Q: What does rev-vdW-DF2//r²SCAN+rVV10 give for the reaction Ti(SCH3)4* + 4 H* (on O) → Ti vacancy holding 4 H + Ti(SCH3)4(g) at a top Ti atom (originally bonded to 5 O) on (110) face of rutile TiO2 without adsorbates (periodic surface cell, 1.15 nm² in area) (remark: not checked against measurements; a state may be metastable; sensitive to the slab's thickness)?
A: The E_des(etch product) is 2.73 eV.